Computed values

Within DFT (r2SCAN), LaYMo2C3 [Cm] is found to have a Mo–C nearest-neighbor distance of 2.02 Å, an Y–C nearest-neighbor distance of 2.56 Å and a La–C nearest-neighbor distance of 2.58 Å.

Within DFT (r2SCAN), Pd2 Pt1 Zr1 [Cmcm, orthorhombic] is found to have a bare conduction-electron plasma energy Ep of 3.31 eV, a smallest eigenvalue of the unscreened plasma frequency tensor of 2.79 eV, a lowest volume plasmon energy Ep of 22.83 eV, a solar absorptivity of the opaque material of 45 %, a visible transmittance T_vis at a film thickness of 10 nm of 12 % and a width of the hyperbolic frequency range of 0.00 eV.

Al1 Cu5 Ge1 [P4/mmm, tetragonal] was studied in DFT (r2SCAN), where its mean net atomic charge of Cu from Bader analysis equals -0.28 e, its mean net atomic charge of Al from Bader analysis equals 1.50 e and its mean net atomic charge of Ge from Bader analysis equals -0.12 e.

Within DFT (r2SCAN), Cr3 V2 [I4/mmm, tetragonal] is found to have a Bader volume averaged over V sites of 11.6 Å^3 and a Bader volume averaged over Cr sites of 13.5 Å^3.